Formula	Symmetry	System	Functional	Mobility of holes at 300 K by AMSET [cm²/(V s)]	Seebeck coefficient with 10¹⁹ holes per cm³ at 300 K by AMSET [μV/K]	Peak power factor with holes at 300 K by AMSET [μW/(cm K²)]
Ag₂Al₂SeS₃	C2	temperature: 300, carriers: holes, doping: 19	AMSET in r2SCAN with spin-orbit coupling	7	473	19.9